Calculated properties

gas-phase ion-pair formation e⁻ + V(NtBu)H3 → VH3⁻ + NtBu⁺ (rearranged) + e⁻ by PBE0-D3(BJ)//ωB97X-D3(BJ) (remark: not checked against measurements; the double hybrid and the other functionals disagree) → reaction threshold energy from thermochemistry at 0 K 8.37 eV
TaC (Fm-3m), Ca migration by the vacancy mechanism, on Ta's site, paired with a vacancy of Ta by PBEsol on r²SCAN geometries (remark: not checked against measurements) → solute–vacancy binding enthalpy at 0 K (positive when the pair is bound) -0.11 eV
zinc-blende GaAs (F-43m), Ga on As's site next to Zn on Ga's site, in its lowest form at each charge by r²SCAN (remark: the spin is unsure) → relaxation volume of the defect with charge +1, electron chemical potential at the VBM 6.8 Å^3, Ω_rel for q = +1 with E_F at the conduction-band minimum 24.5 Å^3, ∂E^f/∂ε_biax, (001) plane, tensile ε > 0, q = +1, E_F = VBM -35 meV/%, strain sensitivity of the defect formation energy under [110] uniaxial tensile stress, signed minimum over orientations (q = +1, Fermi level at VBM) -35 meV/%, formation energy change per unit tensile strain under [110] uniaxial stress, highest value over orientations, q = +1, E_F at the valence band maximum 0 meV/%
the reactant complex of the gas-phase protolysis VCl4 + HN(CH3)2 → V(N(CH3)2)Cl3 + HCl, doublet by ωB97X-D3(BJ) → vanadium–chlorine distance for the bond that the reaction cleaves 2.16 angstrom, vanadium-chlorine bond order from Mayer analysis for the bond that the reaction breaks 1.10, hydrogen–nitrogen distance for the bond that the reaction cleaves 1.02 angstrom, hydrogen-nitrogen bond order from Mayer analysis for the bond that the reaction breaks 0.94, V-N internuclear distance for the bond formed in going from reactants to products 2.24 angstrom, Mayer bond order of the new V–N bond made by the reaction 0.44
polar orthorhombic (Pca21) HfO2 with Y on 6.25% of the cation sites, Gd on 6.25% of the cation sites and compensating vacancies on 3.12% of the O sites, stress-free, one quasi-random Hf28Y2Gd2O62 cell, uniform polarization reversal with oxygen crossing the cation planes, through Pbcm by r²SCAN+rVV10 → anion switching displacement relative to the cations (mean) 0.753 angstrom, path-averaged Z* per anion -2.02 e
Si-O scission by HF(aq) in SiF3-OTi(OH)3 (Ti silicate cluster), associative attack at 1 molar etchant, with 3 more water molecules included explicitly by LC-ωPBE-D3(BJ)/SMD//B3LYP-D4 (remark: this method missed its lab check; in ωB97M-V/SMD it lies below a neighboring minimum, so is no barrier from that side; includes the metal's uptake of water; the metal may hold too few waters; forms with a further bridge, which can be much lower, were left out) → G_rel of the 4th TS (H transfer, 25 °C, zero at separated reactants) -13.4 kJ/mol
SiO2(101) (α-cristobalite, single SiOH: 4.9 nm⁻²), C atom (in a molecule with no bond to the surface; bonded to 2 H and 2 C) of intact adsorbed Si(nPr)(OMe)3, coverage 0.61 × 10¹⁴ cm⁻² by r²SCAN+rVV10 → shortest C–H bond 1.09 angstrom, maximum C–H bond length 1.10 angstrom, minimum bond distance r_min(C–C) 1.52 angstrom, longest C–C bond length 1.53 angstrom, vertical position with respect to the top non-H surface atom prior to adsorption 4.8 angstrom
amorphous Ga-Zn-O with Ga:Zn = 1:1, O atom (neighbours Ga at 1.81 Å (which has 5 O), Ga at 1.84 Å (4 O), Zn at 2.06 Å (4 O)), quenched structure 3, no defects, broadening of 1 eV, energy axis shifted so the ZnO peak matches experiment by r²SCAN with a full core hole (remark: such values missed their lab check; a learned potential made the glass) → oxygen K-edge photoabsorption onset (defined by σ reaching 0.25 Mb) 532.42 eV, centroid energy of the O K-edge absorption spectrum between 528 and 548 eV 538.82 eV, photon energy of the 1st of 3 absorption maxima at the oxygen K edge 534.7 eV, O K-edge absorption peak energy (2nd of 3 peaks) 537.8 eV, O K-edge XANES peak position (peak 3 of 3) 546.6 eV